Calculated properties

Within HSE06, an O-vacancy defect with NH added, near the a-Al2O3/a-InGaZnO4 heterointerface (depth in a-InGaZnO4 = 1.5 Å, relative to interface 1) (remark: one site in one model; a nearby site is lower; a lower state of another sort isn't counted; a lower structure may be missing; not checked against measurements) is found to have a passivation reaction energy (negative if exothermic) exchanging atoms with N2 molecules and H2 molecules, Fermi level at mid-gap of amorphous InGaZnO4 of 0.16 eV and a reaction energy of defect + NH3 → passivated defect + H2 (negative if exothermic), Fermi level at mid-gap of amorphous InGaZnO4 of 1.27 eV. a 5-layer stack of WS2 in AbA CaC AcA BaB AbA stacking (stacking notation starts at the bottom, capitals mark anions) was studied in r2SCAN+rVV10 (remark: not checked against measurements), where its conduction band minimum at 0.53 of the way along Γ–K relative to the top vacuum level equals -4.048 eV, its layer 1 contribution to the CBM (layers counted from the bottom) equals 3 %, its layer 2 contribution to the CBM (layers counted from the bottom) equals 16 %, its layer 3 contribution to the CBM (layers counted from the bottom) equals 27 %, its layer 4 contribution to the CBM (layers counted from the bottom) equals 37 % and its layer 5 contribution to the CBM (layers counted from the bottom) equals 18 %. the intermediate in the aqueous oxidation of the Ge-Si bond of GeF3-SiH3 (a cluster model of SiGe) by peracetic acid (3 further explicit waters, etchant at 1 mol/L, multistep oxidation; at this point: with the bond broken and nothing in its place) was studied in ωB97M-V/SMD//B3LYP-D4, where its net atomic charge of the germanium centre from intrinsic atomic orbitals equals 1.00 e and its q_IAO(leaving Si) equals 1.03 e. The reaction C4H9S* + H* → BuSH at a full inhibitor layer of butanethiol (bound by BuSH + OH* → C4H9S* + H2O; 3.3 per nm²) on OH-terminated amorphous HfO2 (6.7 OH nm⁻²) (lateral cell area: 1.19 nm²) was studied in transition-state theory on rev-vdW-DF2//r2SCAN+rVV10 (remark: r2SCAN+rVV10 missed its lab check on layers' densities and losses; one patch of a glass that a learned potential made), where its log10 of the site-normalized net reaction rate in s⁻¹ at 150 °C, with competing channels neglected equals -6.5, its log10 of the site-normalized net reaction rate in s⁻¹ at 250 °C, with competing channels neglected equals -1.8, its log10 of the site-normalized net reaction rate in s⁻¹ at 350 °C, with competing channels neglected equals 1.4 and its log10 of the site-normalized net reaction rate in s⁻¹ at 450 °C, with competing channels neglected equals 3.6. Within scalar-relativistic PBE0, the isolated neutral Cl–Ta diatomic system (lowest state identified, spin-unrestricted SCF) (remark: unlike r2SCAN's) is found to have a net number of unpaired electrons at 1.8 Å of 2 and a net number of unpaired electrons at 2 Å of 2. Within ωB97X-D3(BJ), gaseous BCl2(OH2)⁺ (singlet, cation of: aquadichloroboron) is found to have a distance from the boron centre to a ligand chlorine atom of 1.693 Å, a boron–oxygen distance of 1.486 Å, a ∠Cl–B–Cl of 132 deg and a Cl–B–O angle of 114 deg. Within ωB97X-D3(BJ), gaseous IF6⁺ (singlet, cation of: iodine hexafluoride) is found to have an E_ZPE of 0.455 eV, a min. harmonic vib. freq. of 215 cm⁻¹ and a highest harmonic vibrational frequency of 813 cm⁻¹. An O atom (in C9H24HfN3O3; bonded to O and C; accepting 2 H bonds from O) of the adsorbed product of the step O-Hf(NEtMe)3* + O3 → O-Hf(NEtMe)2(NMeCHMe-OOOH)* (earlier: Hf(NEtMe)4 binds at O-H and loses NEtMe as HNEtMe) on (101) surface of α-cristobalite SiO2 with a single-silanol density of 4.9 nm⁻² (surface coverage 0.61 nm⁻²) was studied in r2SCAN ΔSCF on r2SCAN+rVV10 geometries (remark: its lab check passed, but had no case like this; the product may have lower forms), where its initial-state component of the O 1s binding energy shift with respect to the substrate line equals 1.64 eV. Within PBEsol ΔSCF on r2SCAN+rVV10 geometries, a C atom (bonded to 2 O and C) of intact adsorbed EtCOOH on Mo(110), with half a layer of O in threefold hollows (2×1) (coverage 0.89 per nm²) (remark: not checked against measurements) is found to have a C 1s core-level shift vs. C bonded to 2 O and C in gaseous propanoic acid (adsorbate-free surface work function added) of -2.23 eV. Within optB86b-vdW on r2SCAN geometries, Ta on Ti's site in TiAl3 (I4/mmm) (rich limits set by the pure elements or spontaneous vacancies, ignoring other compounds) (remark: not checked against measurements) is found to have a Ta impurity formation energy in the Ti-rich limit, referenced to bulk Ta of 0.26 eV and a Ta impurity formation energy in the Al-rich limit, referenced to bulk Ta of -1.35 eV. I loss from adsorbed Mo(NH2)I to give Mo(NH2)* and I* on β-Mo2N(001) with Mo/N termination was studied in harmonic transition-state theory on rev-vdW-DF2 (remark: this method missed its lab check on barriers; the program warned about an electronic state), where its base-10 logarithm of the forward reaction rate constant in s⁻¹ at 200 °C equals 9.6, its base-10 logarithm of the forward reaction rate constant in s⁻¹ at 300 °C equals 10.1 and its base-10 logarithm of the forward reaction rate constant in s⁻¹ at 400 °C equals 10.4. Arsenic on the gallium site in alpha-GaN (charge +1, spin 1/2, about C3v symmetry, nucleus: N with 1 As at 1.91 Å and 3 Ga at 1.99 to 2.01 Å, 3.36 Å from the atom with the most spin, mean of 3 alike) was studied in HSE06 (remark: this charge is never the stable one), where its ¹⁴N isotropic hyperfine coupling constant equals 47.9 MHz, its nitrogen-14 anisotropic hyperfine parameter (A∥ − a)/2 equals 5.40 MHz, its CQ(¹⁴N) equals 1.89 MHz, its electric field gradient asymmetry parameter equals 0.02, its Voronoi atomic spin population ρ equals 0.109 electrons and its local s-channel spin population (PAW-sphere projection) equals 0.016 electrons.